Calculated properties

1. LaCu2F8 (lanthanum copper fluoride) (I422): GGA-PBEsol density of electronic states g(E) within roughly 0.4 eV on either side of the Fermi level 0.271 states/eV per atom, DOS spin polarization near EF 83.34 %, maximum spin magnetic moment on a single atom 0.334 μB
2. RuIr4Co3 (P4/mmm), (110) surface, 7.5 Å film: r²SCAN (remark: doubtful) surface energy 2.8 J m⁻²
3. Cs2TeOF4 (Cmcm), Bi_Te, 1 in 4: rev-vdW-DF2 net spin magnetization integrated over the cell 1 μB, maximum spin magnetic moment on a single atom 0.720 μB
4. RbKAlF5 (rubidium potassium aluminum fluoride) (Pmmm), neutral v_Al, 32-atom cell: GGA-PBEsol net spin magnetization integrated over the cell 3 μB, maximum spin magnetic moment on a single atom 0.487 μB
5. Ca4IrO6 (calcium iridium oxide) (R-3c), Ag_Ca (8-fold site), 1 in 16: r²SCAN theoretical energy gap between occupied and unoccupied states 0.000 eV
6. InGaAl4P6 (indium gallium aluminum phosphide) (P3m1), neutral v_Al (site 4 of 4), 48-atom cell: GGA-PBEsol (remark: doubtful: the moment doesn't fit the electron count, so bands are partly filled on this k-mesh) net spin magnetization integrated over the cell 1.212 μB, maximum spin magnetic moment on a single atom 0.299 μB
7. H2MnOCl2 (Pnma), (100) surface, 8.9 Å film: PBEsol+DMFT long-time d-shell moment in the paramagnet (maximum over sites) 4.881 μB, largest instantaneous d-electron local moment 4.893 μB
8. MgZnIn intermetallic (P-6m2), (11-20)-oriented surface, 13.9 Å film: r²SCAN+SOC surface energy 0.7 J m⁻²
9. 2Ha-tantalum diselenide, Ru_Ta, 1 in 8: HSE06+D3(BJ) (remark: doubtful: the cells may be in different spin or electronic states, so their differences needn't come from the stated change) density of electronic states g(E) within roughly 0.4 eV on either side of the Fermi level 0.155 states/eV per atom, DOS spin polarization near EF -32.44 %, net spin magnetization integrated over the cell 4.44 μB, maximum spin magnetic moment on a single atom 0.521 μB
10. YAgSnTe3 (P21/m): HSE shortest interatomic distance 2.813 angstrom
11. Si11C (P-4m2), Ge_Si (site 4 of 6), 1 in 44: SOGGA (remark: doubtful: it includes the strain energy of another functional's geometry) energy of substitution 0.1 eV
12. Sc2ZrGa2 intermetallic, (101) surface slab, about 12 Å thick (on the ordered crystal's own axes), with In for the outermost Ga: HISS theoretical energy gap 0.0 eV
13. D024 ZrPd3(0001) surface (P6_3/mmc), 20.7 Å film: vdW-DF3-opt1 work function 4.8 eV
14. Zr5Se4 (I4/m), (110) surface, 7.3 Å film: GGA-PBEsol work function 3.6 eV
15. Ge4P7N (R3): GGA-PBEsol (remark: doubtful: the cell and its end members may not have kept one structure) mixing enthalpy with respect to Pa-3 GeN2 and Pa-3 GeP2 72.80 meV atom⁻¹
16. ordered Mg0.4Hg0.2Zn0.4Se(100) surface (I-4m2), 6.2 Å film: r²SCAN+SOC (remark: doubtful: it includes the strain energy of another functional's geometry) surface energy 0.4 J m⁻²
17. YScInN3 (yttrium scandium indium nitride) (P4/nmm): GGA-PBEsol elastic stiffness constant C13 111.4 GPa, elastic stiffness constant C33 329.1 GPa, elastic stiffness constant C44 120.3 GPa, Voigt-Reuss-Hill Poisson ratio ν_VRH 0.230, longitudinal acoustic velocity (polycrystalline average) 7.320 km/s, polycrystalline transverse sound velocity 4.332 km/s
18. carbon (C) (R-3m), P_C (site 1 of 2), 1 in 64: HSE theoretical energy gap between occupied and unoccupied states 0.038 eV, net spin magnetization integrated over the cell 1 μB, maximum spin magnetic moment on a single atom 0.071 μB
19. In5S7 (indium sulfide) (C2/m), neutral v_In (site 3 of 3), 36-atom cell, S-rich: PET-OMat-S (machine-learned potential) defect formation energy -0.5 eV
20. YZnSn2 intermetallic, (100) surface slab, about 9 Å thick: HISS density of electronic states g(E) within roughly 0.2 eV on either side of the Fermi level 0.357 states/eV per atom
21. ordered SiS0.5Se1.5 (Cm), I_Se (site 1 of 3), 1 in 24: HSE06+D3 theoretical largest eigenvalue gap in the neighborhood of the Fermi level 1.960 eV, theoretical energy gap between occupied and unoccupied states 0.795 eV, net spin magnetization integrated over the cell 1 μB, maximum spin magnetic moment on a single atom 0.132 μB
22. L12 MnPt3 (Pm-3m), Ni substituting for Pt, 1 in 24: GGA-PBEsol cell parameter a 3.860 angstrom, mean dopant-site bond length (CN = 12) 2.694 angstrom, volume change per atom -0.923 %
23. ordered CdS0.2Te0.8(100) surface (Imm2), 9.0 Å film: HSE VBM depth below vacuum 5.9 eV
24. Ni3Fe intermetallic (P4/nmm), (100)-oriented surface, 7.3 Å film: BLYP work function 3.8 eV